DFT results

| compound | symmetry | method | result |
|---|---|---|---|
| MgCoIn2 | Cmcm | r2SCAN meta-GGA | average Bader charge of Mg 1.53 e; average Bader charge of Co -1.01 e; average Bader charge of In -0.26 e |
| CeFeSi-type GdTiGe | - | r2SCAN meta-GGA | average Bader charge of Gd 1.28 e; average Bader charge of Ti 0.86 e; average Bader charge of Ge -2.14 e |
| Ti3O5 | P2/c | r2SCAN+U | average Bader charge of Ti 2.17 e; average Bader charge of O -1.30 e |
| C16H10BrF3N2O | P-1, #2 | r2SCAN+rVV10 | average Bader charge of C 0.31 e; average Bader charge of H 0.09 e; average Bader charge of O -1.20 e; average Bader charge of N -1.26 e; average Bader charge of Br -0.06 e; average Bader charge of F -0.68 e |